Mn diffusing by the vacancy mechanism in OsAl [Pm-3m] (substitutional on the Al site, paired with an Al vacancy, chemical potentials limited by the elemental phases or spontaneous vacancy formation, competing compounds neglected) was studied in optB86b-vdW on r2SCAN geometries (remark: the same calculation in r2SCAN missed its lab check; diffusion in real samples may be far faster), where its activation energy of diffusion with equilibrium vacancies (Os-rich) equals 6.86 eV and its activation energy of diffusion with equilibrium vacancies (Al-rich) equals 7.60 eV.

Within PBEsol on r2SCAN geometries, Zr diffusing by the vacancy mechanism in rhenium [P6$_3$/mmc] (on the Re sublattice, in a pair with one Re vacancy) (remark: the same calculation in r2SCAN missed its lab check on differences between solutes) is found to have an activation energy of diffusion with equilibrium vacancies of 4.63 eV and an activation energy of diffusion at a fixed vacancy concentration of 1.14 eV.

Sc migration by the vacancy mechanism in Ir [Fm-3m] (on Ir's site, paired with a vacancy of Ir) was studied in optB86b-vdW on r2SCAN geometries (remark: the same calculation in r2SCAN missed its lab check on differences between solutes), where its activation energy of diffusion with equilibrium vacancies equals 4.24 eV and its activation energy of diffusion at a fixed vacancy concentration equals 2.48 eV.

Within r2SCAN, Pt diffusing by the vacancy mechanism in trimolybdenum silicide [Pm-3n] (substitutional on the Mo site, paired with a Mo vacancy, chemical potentials limited by the elemental phases or spontaneous vacancy formation, competing compounds neglected) (remark: this method missed its lab check; an upper bound; diffusion in real samples may be far faster) is found to have an activation energy of diffusion with equilibrium vacancies (Mo-rich) of 4.01 eV and an activation energy of diffusion with equilibrium vacancies (Si-rich) of 3.57 eV.

Within PBEsol on r2SCAN geometries, Rh diffusing by the vacancy mechanism in Ni$_2$Al$_3$ [P-3m1] (substitutional on the Al site, paired with an Al vacancy, chemical potentials limited by the elemental phases or spontaneous vacancy formation, competing compounds neglected) (remark: the same calculation in r2SCAN missed its lab check; diffusion in real samples may be far faster) is found to have an activation energy of diffusion with equilibrium vacancies (Ni-rich) of 3.06 eV and an activation energy of diffusion with equilibrium vacancies (Al-rich) of 4.10 eV.

Within RPBE on r2SCAN geometries, Pt diffusing by the vacancy mechanism in nickel disilicide [Fm-3m] (substitutional on the Si site, paired with a Si vacancy, chemical potentials limited by the elemental phases or spontaneous vacancy formation, competing compounds neglected) (remark: the same calculation in r2SCAN missed its lab check; a lower, disordered structure isn't counted; may not be converged with the cell's size; an upper bound; diffusion in real samples may be far faster) is found to have an activation energy of diffusion with equilibrium vacancies (Ni-rich) of 1.86 eV and an activation energy of diffusion with equilibrium vacancies (Si-rich) of 2.33 eV.

Vanadium diffusing by the vacancy mechanism in diniobium nitride [P-31m] (substitutional on the Nb site, paired with a Nb vacancy, chemical potentials limited by the elemental phases or spontaneous vacancy formation, competing compounds neglected) was studied in RPBE on r2SCAN geometries (remark: the same calculation in r2SCAN missed its lab check; diffusion in real samples may be far faster), where its activation energy of diffusion with equilibrium vacancies (Nb-rich) equals 5.40 eV and its activation energy of diffusion with equilibrium vacancies (N-rich) equals 4.18 eV.

Fe diffusing by the vacancy mechanism in gold [Fm-3m] (on the Au sublattice, in a pair with one Au vacancy) was studied in PBEsol on r2SCAN geometries (remark: the same calculation in r2SCAN missed its lab check on differences between solutes), where its activation energy of diffusion with equilibrium vacancies equals 1.60 eV and its activation energy of diffusion at a fixed vacancy concentration equals 0.95 eV.

Within RPBE on r2SCAN geometries, Rh migration by the vacancy mechanism in NbAl3 [I4/mmm] (on Al's site, paired with a vacancy of Al, rich limits set by the pure elements or spontaneous vacancies, ignoring other compounds) (remark: the same calculation in r2SCAN missed its lab check; diffusion in real samples may be far faster) is found to have an activation energy of diffusion with equilibrium vacancies (Nb-rich) of 3.39 eV and an activation energy of diffusion with equilibrium vacancies (Al-rich) of 3.95 eV.

Within RPBE on r2SCAN geometries, Sb diffusing by the vacancy mechanism in ruthenium aluminide [Pm-3m] (substitutional on the Al site, paired with an Al vacancy, chemical potentials limited by the elemental phases or spontaneous vacancy formation, competing compounds neglected) (remark: the same calculation in r2SCAN missed its lab check; a structure wasn't relaxed in its final electronic state; the vacancy wasn't relaxed in its final electronic state; diffusion in real samples may be far faster) is found to have an activation energy of diffusion with equilibrium vacancies (Ru-rich) of 5.05 eV and an activation energy of diffusion with equilibrium vacancies (Al-rich) of 6.32 eV.

Within optB86b-vdW on r2SCAN geometries, Be diffusing by the vacancy mechanism in vanadium nitride [P-6m2] (substitutional on the V site, paired with a V vacancy, chemical potentials limited by the elemental phases or spontaneous vacancy formation, competing compounds neglected) (remark: the same calculation in r2SCAN missed its lab check; a structure wasn't relaxed in its final electronic state; diffusion in real samples may be far faster) is found to have an activation energy of diffusion with equilibrium vacancies (V-rich) of 6.20 eV and an activation energy of diffusion with equilibrium vacancies (N-rich) of 3.46 eV.

Within r2SCAN, Cd diffusing by the vacancy mechanism in RuTi [Pm-3m] (substitutional on the Ru site, paired with a Ru vacancy, chemical potentials limited by the elemental phases or spontaneous vacancy formation, competing compounds neglected) (remark: this method missed its lab check; an upper bound; diffusion in real samples may be far faster) is found to have an activation energy of diffusion with equilibrium vacancies (Ru-rich) of 6.92 eV and an activation energy of diffusion with equilibrium vacancies (Ti-rich) of 5.22 eV.